Computed values

With r2SCAN meta-GGA, we obtain for bulk SiGe (F-43m) in which 3.12% of the silicon sites are occupied by bismuth (impurity density 7.3×10²⁰ cm⁻³) (ordered alloy, periodically repeated neutral dopants, lattice constants fixed at the undoped r2SCAN values, no SOC) (remark: not checked against measurements) an Ec(L) − E_CBM in the undoped host of 0.421 eV and a shift of the L-point conduction band valley relative to EC after doping of 0.005 eV.
With RPBE//rev-vdW-DF2, we obtain for the reaction WCl5* + AlH3* → AlH3Cl* + WCl4* on W(110) (remark: the barrier may be far too high, as the path may not begin at the reactant's lowest pose; only an estimate, as no saddle converged) a ΔE‡ from the separately adsorbed reactants of 1.61 eV.
Calculations on the reaction Hf-O + NH3 → Hf-NH2 + H-O of one molecule with one Hf-O bond in a-HfO2 (at one 1.92 Å bond picked for a low transition state and for a low product, with the attacked Hf bonded to 7 O, and the leaving O to 2 Hf at an angle of 113° to the bond, with the molecule beside it, before it reacts) with r²SCAN+rVV10 (remark: a learned potential made the glass; other bonds change too) yield a Bader effective charge of the Hf being attacked of 2.60 e, a q_Bader(leaving O) of -1.24 e, a net atomic charge of the molecule's N from Bader analysis of -1.35 e and a net atomic charge of the transferred H from Bader analysis of 0.46 e.
With r2SCAN meta-GGA, we obtain for an O atom (bonded to 2 Ga and 1 Zn; to 1 In, 1 Ga and 1 Zn without the defect; 3.92 Å from the defect) at an O vacancy holding one H (charge +1; as H on metal; the missing O was bonded to 1 In, 1 Ga and 2 Zn; nearest metals Zn at 1.6 Å, In at 2.2 Å, Zn at 2.6 Å, Ga at 3.1 Å and In at 3.4 Å) in amorphous phase of InGaZnO4 (270 K/ps quench) (remark: not checked against measurements; a learned potential made the glass; includes a lasting rearrangement of the glass; without the cell's charged background, about 0.2 eV higher per unit of positive charge; with the core hole its sign may differ) an initial-state chemical shift of the O 1s binding energy from its mean in the defect-free film of 0.31 eV and an initial-state O 1s core-level shift (CLS) from the same atom's binding energy in the pristine structure of 0.75 eV.
With B2GP-PLYP-D3(BJ)//ωB97X-D3(BJ), we obtain for the gas-phase dissociative ionization e⁻ + Zn(NHMe) → Zn + NHMe⁺ (rearranged) + 2 e⁻ (remark: not checked against measurements) a thermodynamic threshold energy at 0 K of 6.63 eV.
With HSE06 hybrid DFT, we obtain for Si on an outer site of N in free-standing monolayer MoSi2N4 (remark: depends on the cell's size; not checked against measurements) a formation energy when neutral (from diamond-structure Si and N2 gas) of 5.73 eV.
With rev-vdW-DF2, we obtain for Si3H8 on the Si/Ti-terminated C54 TiSi2(131) surface (a < b < c setting) (remark: this method missed its lab check) a ΔE_ads (negative for stable adsorption) of -2.23 eV and an energy of formation from SiH4(g) and H2(g) of -2.07 eV.
Calculations on the H–In complex (H_i–In_Ga) in wurtzite gallium mononitride (charge -1, Cs symmetry, local vibrational mode: the 3rd highest of 3) with r2SCAN meta-GGA yield a proportion of the vibrational mode's kinetic energy localised on the hydrogen of the defect of 0.94 and an angle of the mode eigenvector to the crystallographic c axis at the defect's hydrogen atom of 8 deg.
With r2SCAN meta-GGA, we obtain for a freestanding 1.12 nm thick membrane with (110) surface orientation, made of Mo (molybdenum) (Im-3m) (5 layers of atoms, upper face decorated with ordered fluorine adatoms at an areal density of 7.1 nm⁻²) (remark: this method missed its lab check on elements' work functions) a WF (avg. of top and bottom faces) of 4.87 eV.
With ωB97M-V//ωB97X-D3(BJ), we obtain for the gas-phase protolysis Pt(MeCp)(CH3)3 + HI → Pt(MeCp)(CH3)2I + CH4 (remark: this method missed its lab check on activation energies) a TS enthalpy at 298 K relative to separated reactants (singlet pathway, step 2 of 2) of 69.3 kJ/mol.
Calculations on antipolar orthorhombic (Pbca) Hf0.5Zr0.5O2 with Bi on 18.8% of the cation sites and compensating vacancies on 4.69% of the O sites (stress-free, one quasi-random Hf13Zr13Bi6O61 cell) with DFT-LDA (remark: not checked against measurements) yield an E − E_Pca2_1 of 5.7 meV per formula unit.
Calculations on an isolated V⁰–In⁰ atom pair (lowest state found, head-on (180° c.m. scattering), c.m. energies) with scalar-relativistic MP2 (remark: not checked against measurements; less sure, as one determinant describes the pair poorly) yield a r_min at 10 eV of 1.665 Å.